DFT results

An O atom (bonded to 1 In, 2 Ga and 1 Zn; 3.41 Å from the defect) at interstitial H (charge +1; as a hydroxyl; nearest metals Zn at 2.5 Å, In at 2.6 Å, Zn at 2.6 Å, Ga at 2.7 Å and Zn at 2.9 Å) in amorphous InGaZnO4 of low density (5.53 g/cm³) was studied in HSE06 on r2SCAN geometries (remark: such values missed their lab check; a learned potential made the glass; the structure isn't a minimum in HSE06; includes a lasting rearrangement of the glass), where its ¹⁷O quadrupole coupling constant (C_Q) equals 2.07 MHz. Within optB88-vdW//r2SCAN+rVV10, the reaction O-H* + Ta(NMe2)5 → O-Ta(NMe2)4* + HNMe2 (Ta(NMe2)5 = pentakis(dimethylamido)tantalum) on amorphous SiO2 with 4.1 OH per nm² (1.45 nm² cell) (remark: not checked against measurements; one patch of a glass that a learned potential made; the slab has a lower form) is found to have a ΔE_rxn (separated reactants → adsorbed products) of -2.10 eV, a ΔE_rxn (separated reactants → separated products) of -1.75 eV and an E_des of the gaseous product of 0.35 eV. A Ga(Si)-Feᵢ pair in Si (charge +1, spin 2, about Cs symmetry, nucleus: Si with 4 Si at 2.35 to 2.42 Å and 1 Fe at 2.46 Å, 2.46 Å from the atom with the most spin, mean of 2 alike) was studied in DD-PBE0 on HSE06 geometries, where its local spin population from Voronoi analysis equals 0.062 electrons. the conversion of hexafluoroacetylacetonate and NH₃ to hexafluoroacetylacetone (enol) and NH₂ on ruthenium (0001) (all species adsorbed) (Hhfac: hexafluoroacetylacetone (enol), hfac: hexafluoroacetylacetonate) was studied in optB88-vdW//rev-vdW-DF2 (remark: the same calculation in rev-vdW-DF2 missed its lab check; a lower minimum lies just before the saddle), where its Ea relative to separately adsorbed reactants equals 0.84 eV. Within PBEsol ΔSCF on r2SCAN+rVV10 geometries, a Si atom (bonded to H, and to 3 Mo of the surface) of intact adsorbed Si2H6 on bare Mo(110) (coverage 0.89 per nm²) (remark: its lab check passed, but had no case like this; partly dissociated, with a bond stretched by over 18%; at best metastable, as a reacted form is lower) is found to have a Si 2p3/2 binding energy (referenced to the Fermi level, calibrated to one measured line) of 99.95 eV. Within DD-PBE0 on HSE06 geometries, C(O) in polar orthorhombic HfO₂ (No. 29) (charge +1, spin 1/2, on the O site with 4 Hf at a mean 2.18 Å, about C1 symmetry, nucleus: O with 3 Hf at 2.04 to 2.15 Å, 2.72 Å from the atom with the most spin) (remark: the electron may be partly the host's own) is found to have a ¹⁷O Fermi contact term of -9.96 MHz, an anisotropic ¹⁷O hyperfine coupling constant b (A∥ = a + 2b) of -5.30 MHz, a ¹⁷O quadrupolar coupling constant CQ of 1.63 MHz and a local spin population from Voronoi analysis of 0.036 electrons.